DFT-PBEsol run on AlCo₂Ir in Immm, no. 71, under uniaxial strain of -1% in the [100] direction finished: longest distance from Al to its first shell of neighbours = 2.489 Å, mean transverse strain = 0.344 %
DFT (r2SCAN) run on sillimanite (Al₂SiO₅), ε_biax = -0.8% in the (100) plane finished: longest distance from Al to its first shell of neighbours = 1.953 Å, strain normal to the (100) plane = 0.819 %
DFT-PBE run on AlAg₆Sb in Pmm2, no. 25, under uniaxial strain of +2% in the [010] direction finished: longest distance from Al to its first shell of neighbours = 3.080 Å, mean transverse strain = -0.858 %
DFT-PBE run on Al₃Ga in C2/m, no. 12, ε_biax = -1.5% in the (001) plane finished: longest distance from Al to its first shell of neighbours = 2.898 Å, strain normal to the (001) plane = 2.215 %